| crystal | symmetry | theory | E_onset (α = 10 μm⁻¹) [eV] | reflectance (589 nm) [%] | refractive index at 589 nm | k (589 nm) | refractive index at 193 nm | k (193 nm) |
|---|---|---|---|---|---|---|---|---|
| Sr2HfPtO6 | Fm-3m | DD-RSH-CAM | 6.085 | 11.66 | 2.037 | 0.000 | 2.502 | 0.259 |
| Mg2In2O5 | P63/mmc | SCAN | 3.494 | 11.51 | 2.027 | 0.003 | 1.967 | 0.502 |